{"formula": "β-Si3N4(10-10) slab with 0.8 HCl adsorbed per nm² of its initially bare face", "case": "reaction HCl(g) → HCl(surface, split or whole), periodic surface cell, 1.32 nm² in area", "xc": "HSE06//r2SCAN+rVV10", "remark": "not checked against measurements; a rebuilt layer, which a real surface needn't reach", "cumulative average reaction energy up to this coverage, starting from zero [eV]": -4.11}
{"formula": "the gas-phase reaction Hf(NMe2)2 → Hf(NMe2) + NMe2", "xc": "a collision-limit estimate on PBE0-D3(BJ)", "remark": "not checked against measurements", "upper-bound log10 k(p→∞) at 200 °C, with k in s⁻¹": -22.1, "upper-bound log10 k(p→∞) at 300 °C, with k in s⁻¹": -14.8, "upper-bound log10 k(p→∞) at 400 °C, with k in s⁻¹": -9.7}
{"formula": "amorphous InGaZnO4", "case": "O atom (bonded to 1 In, 1 Ga and 1 Zn; 3.43 Å from the defect) at an O vacancy (charge 0; the missing O was bonded to 3 In; nearest metals In at 1.7 Å, In at 1.8 Å, In at 2.1 Å, Zn at 3.1 Å and In at 3.2 Å)", "xc": "r²SCAN", "remark": "such values missed their lab check; a learned potential made the glass", "C_Q(¹⁷O) [MHz]": 4.79, "EFG tensor asymmetry": 0.82}
{"formula": "gaseous Zn(OtBu)2", "xc": "PBE0-D3(BJ)", "R(Zn-O), central atom-ligand [Å]": 1.758, "q_IAO of the central Zn [e]": 1.41, "q(Zn) of the central atom from Bader analysis [e]": 1.21}